Simulation summary

| formula | space group | method | average volume per atom [Å^3/atom] |
|---|---|---|---|
| Y2GeCl2 | R-3m | r2SCAN+D4 | 26.7 |
| ordered Mg0.5Cd0.5Se | I-42d | r2SCAN+rVV10 | 27.2 |
| NiAs-type NiBi | P63/mmc | PBEsol | 18.9 |
| ThNiGe3 | P2/m | r²SCAN | 18.9 |
| Ti2ZrHfSb2 | I4mm | PBEsol | 19.8 |
| Ge3Te4 | R-3m | r2SCAN+rVV10 | 27.2 |
| TcMo7 | P4/mmm | r²SCAN | 15.5 |
| AgCuCdSiSe4 | Pc | r²SCAN | 24.0 |